Simulation summary

amorphous SiO2 with 4.1 OH per nm², N atom (in C4H12NSi; bonded to 2 C and Si; accepting an H bond from O) of the adsorbed product of the step O-H* + SiH2(NEt2)2 → O-SiH2(NEt2)* + HNEt2, coverage 0.69 per nm² by PBEsol ΔSCF on r²SCAN+rVV10 geometries (remark: its lab check passed, but had no case like this; one small patch, and a learned potential made the glass; the surface is metastable, as it has a lower form; the product may have lower forms) → core-level N 1s binding energy (from the vacuum level of the adsorbate-free surface, calibrated to one measured line) 404.49 eV
a-In-Ga-O (cation ratio In:Ga = 1:1), Ga atom (bonded to 4 O; 3.25 Å from the defect) at an O vacancy (charge +2; the missing O was bonded to 3 In; nearest metals In at 1.9 Å, In at 2.3 Å, In at 2.4 Å, In at 3.1 Å and Ga at 3.2 Å) by r²SCAN (remark: not checked against measurements; a learned potential made the glass; without the cell's charged background, about 0.2 eV higher per unit of positive charge; with the core hole its sign may differ) → initial-state Ga 1s binding-energy shift (relative to its element's mean in the defect-free film) -0.11 eV, initial-state Ga 1s binding-energy shift (relative to the same atom without the defect) 0.10 eV
Ni2Si (Pnma), interstitial F, under 1 bar each of HF and H2, if no compound forms by r²SCAN (remark: not checked against measurements) → log10 of the solubility in F atoms per host atom (100 °C) -56.4, log10 of the solubility in F atoms per host atom (400 °C) -33.4, log10 of the solubility in F atoms per host atom (800 °C) -22.6
cubic carbon (Fd-3m), Sb_C at the (111) CTB, charge +1 by r²SCAN → Bader charge of Sb (on the site nearest the fault plane) 2.05 e, distance from Sb to its nearest atom (on the site nearest the fault plane) 1.874 Å, Bader charge of Sb (far from the fault) 2.07 e, distance from Sb to its nearest atom (far from the fault) 1.872 Å